Calculations on hafnium at the tin position (Hf(Sn)) in As4Be2SiSn (I-4, no. 82) with the study of a defect (r2SCAN, against HSE06's band edges) yield a defect formation energy E_f (EF at midgap, most favorable chemical potentials) of 1.46 eV and a defect formation energy at mid-gap on the lowest-energy site under the most favorable growth conditions of 1.46 eV.
Calculations on BiLiO4Si (Pnma, no. 62) with r2SCAN yield an atomic volume of 12.5 Å3/atom.